First-principles data

## tetragonal Mo3Ta3C4(110) in P4mm, slab thickness = 8.8 Å
HSE06 results
remark: doubtful: it includes the strain energy of another functional's geometry
γ_surf: 1.7 J m-2

## Ba2LaO3, (001) film, about 12 Å thick (on the ordered crystal's own axes), with Sr for the outermost Ba
LDA results
density of states within about 0.2 eV of the Fermi energy: 0.361 states/eV per atom

## monoclinic Cd3SSe2(010) in Cc, slab thickness = 19.1 Å
GGA-PBEsol results
γ_surf: 0.4 J m-2

## orthorhombic Ir6TiMg5 in Immm
GGA-PBEsol results
cell volume per atom: 15 Å3/atom

## cubic MnK2H6 in Fm-3m, Bi incorporated on the Mn sublattice, 1 out of 4
LAK results
remark: doubtful: the run may have ended in a false, metastable or unconverged electronic or spin state
net μ_spin per cell: 10 Bohr magnetons

## hexagonal GaHf6Sb2(10-10) in P-62m, slab thickness = 19.4 Å
HSE06 results
E_vac − EF: 3.8 eV

## cubic SnIrHf(110) in F-43m, slab thickness = 6.7 Å
r2SCAN+SOC results
remark: doubtful: it includes the strain energy of another functional's geometry
γ_surf: 1.8 J m-2

## Nb2PdTe6, Ir incorporated on the Nb sublattice in a sheet, 1 out of 6
PET-OMAD-S (machine-learned potential) results
energy of substitution: 1.6 eV